Simulation summary

Compound	Symmetry	Case	Theory	Result	measured
rock-salt NpS	-	-	hybrid DFT (HSE06)	density of states N(E) averaged over approximately E_F ± 0.2 eV 0.864 states/eV per atom; spin polarization P close to the Fermi level 50.13 %; maximum atom-resolved spin moment 3.294 μ_B	ordered moment 0.9 μB (for Np, 4.2 K)
CuPtSb	F-43m	(110) surface, 12.9 Å film	AM05	density of states N(E) averaged over approximately E_F ± 0.2 eV 0.472 states/eV per atom	-